Computed values

DFT-PBEsol gives Y4Au3Zn (P4/mmm) (-2% biaxial strain in the (001) plane) a volume of 21.8 Å³/atom.

DFT (r2SCAN) gives trigonal Ti$_3$Re$_8$Al (P3m1) a formation energy per atom of -0.21 eV atom⁻¹.

BLYP gives Sn3Ge12C (P3m1) a formation energy per atom of 0.24 eV atom⁻¹.

WC gives rhombohedral Ti$_2$PtNiSi$_2$ (R3m) (-1.2% uniaxial strain along [11-20]) a theoretical min. direct gap of 1.197 eV.

DFT (r2SCAN) gives Sr4Ir4Ga2SiGe (I4mm) (+2.4% uniaxial strain along [100], other dimensions held) a theoretical band-gap energy of 0.00 eV.

hybrid DFT (HSE06) predicts that monoclinic ZrTaV$_4$ (Cm) (remark: doubtful: it includes the strain energy of another functional's geometry) has a ΔE vs. Pmma order of 3.025 meV per atom.

DFT-PBEsol predicts that orthorhombic OsRhPtNi (Pmmm) has a density ρ of 17.05 g cm⁻³, an average nearest-neighbor distance of 2.652 Å, a unit-cell parameter a of 3.735 Å, a cell length b of 3.764 Å, a unit cell dimension c of 3.788 Å and a mean bond length between the Os site and its 12 nearest neighbours of 2.661 Å.

DFT-PBEsol predicts that LaFe4Al8 (I4/mmm) (-2.25% biaxial strain in the (001) plane) has an electronic density of states near the Fermi level (within about 0.4 eV) of 0.632 states/eV per atom, a spin polarization P close to the Fermi level of -28.62 %, a maximum site-projected spin moment of 1.380 Bohr magnetons, a magnetocrystalline anisotropy energy (positive for an easy axis) of -0.091 meV per atom, a magnetocrystalline anisotropy energy density (positive for an easy axis) of -1.031 MJ/m³ and an orbital contribution to the magnetic moment of the most magnetic element of 0.046 Bohr magnetons.

DFT-PBEsol gives orthorhombic AgPdNiGa (Pmmm) (remark: doubtful: it relaxed to a cell whose proportions differ from the given one's by over 8%) an electronic density of states near the Fermi level (within about 0.2 eV) of 0.286 states/eV per atom, an average electron speed at the Fermi level of 3.745 10⁵ m/s, a G$_{Hill}$ of 63.32 GPa, a VRH Young's modulus of 168.7 GPa, a Voigt-Reuss-Hill Poisson ratio ν$_{VRH}$ of 0.332 and a polycrystalline longitudinal sound velocity of 4.941 km/s.

DFT (r2SCAN) gives tetragonal PbSn$_2$Be$_2$Te$_5$ (I4mm) a volume of 28.7 Å³/atom.

PET-OMat-S (machine-learned potential) gives a sheet of SnGeS$_3$ (+2% biaxial strain in its plane) a strain energy of 2.670 meV per atom and an average in-plane stress (tensile positive) of 0.555 N/m.

PET-OMAD-S (machine-learned potential) gives half-Heusler ZrPtPb (remark: without LO-TO splitting) an ω$_{max}$(Γ) of 173 cm⁻¹.

Experimentally, unstrained La2NiO4 (phase not stated) has an ordered moment of 1.68 μB (for Ni, neutron diffraction). DFT-PBEsol predicts that K2NiF4-type La$_2$NiO$_4$ (-1% biaxial strain in the (001) plane) has an electronic density of states near the Fermi level (within about 0.2 eV) of 0.277 states/eV per atom, a spin polarization P close to the Fermi level of -63.41 % and a maximum site-projected spin moment of 0.274 Bohr magnetons.

DFT (LDA) gives orthorhombic In$_3$AlN$_2$As$_2$ (Pmm2) an electronic density of states near the Fermi level (within about 0.2 eV) of 0.170 states/eV per atom.

DFT (r2SCAN) predicts that LaCu3Al2 (P6/mmm) has a volume of 16.8 Å³/atom.

rMS-RPBEl predicts that Cu2Ag (I4/mmm) (on the lattice of Pd2Ag) has an electronic density of states near the Fermi level (within about 0.2 eV) of 0.338 states/eV per atom and an average electron speed at the Fermi level of 9.540 10⁵ m/s.

DFT (r2SCAN) gives trigonal TiCuAgF$_8$ (P3m1) (at 8 GPa) a volume of 12.0 Å³/atom.

DFT (r2SCAN) predicts that tetragonal CsCdCl$_2$Br (P4/mmm) has a volume of 30.8 Å³/atom.

hybrid DFT (HSE06) gives hexagonal Na$_3$Ba$_3$As$_2$Bi (P$\bar{6}$2m) (at 1.5 GPa) a ΔV/V of -4.429 %.

DFT (LDA) gives hexagonal PtS$_2$ (platinum disulphide) (P6$_3$mc) a B$_0$ of 68 GPa.

DFT (LDA) predicts that monoclinic Ag$_7$Bi$_3$ (C2/m) (remark: doubtful: it includes the strain energy of another functional's geometry) has a formation energy per atom of 0.15 eV atom⁻¹.

DFT (LDA) gives cubic ScIn$_3$N$_4$ (Pm$\bar{3}$m) a B$_0$ of 201 GPa.

rMS-RPBEl predicts that r-TiAl$_2$ has an electronic density of states near the Fermi level (within about 0.4 eV) of 0.435 states/eV per atom.

DFT-PBEsol gives rhombohedral ZnCd$_3$TeSe$_3$ (R3m) a lowest zone-center optical phonon frequency (negative if imaginary) of 33.37 cm⁻¹.

PET-OMat-S (machine-learned potential) predicts that trigonal Cr$_4$Mn$_2$CAs (P$\bar{3}$m1) has an elastic tensor component C$_{11}$ of 136.6 GPa, an elastic tensor component C$_{12}$ of 186.9 GPa, an elastic tensor component C$_{13}$ of 96.94 GPa, an elastic tensor component C$_{33}$ of 326.0 GPa and an elastic tensor component C$_{44}$ of 35.98 GPa.

r2SCAN+rVV10 gives Nb2Br7Cl (Cm) a volume of 28.2 Å³/atom.

MS-B86bl gives rhombohedral Zr$_6$CSb (R$\bar{3}$) a volume of 20.9 Å³/atom.

DFT (r2SCAN) gives monoclinic InB$_3$NP$_3$ (Pm) (at 9 GPa) (remark: doubtful) a refractive index at 589 nm of 3.001 and a k at 589 nm of 1.579.

rev-vdW-DF2 gives MnP-type MoAs (Pnma) a volume of 16.3 Å³/atom.

DFT-PBEsol predicts that trigonal Zr$_6$Ge$_2$N (P$\bar{3}$1m) (+2% biaxial strain in the (11-20) plane, other dimensions held) has an electronic density of states near the Fermi level (within about 0.2 eV) of 0.899 states/eV per atom, a strain energy of 11.38 meV per atom and a direction-averaged in-plane stress σ$_{ip}$ (positive for tension) of 4.372 GPa.

DFT (r2SCAN) predicts that orthorhombic CsMg$_2$Hg$_2$As$_3$ (Pmmm) has a volume of 27.4 Å³/atom.

DFT-PBEsol predicts that trigonal Gd$_2$S$_2$Te (P$\bar{3}$m1) has a formation energy per atom of -1.92 eV atom⁻¹.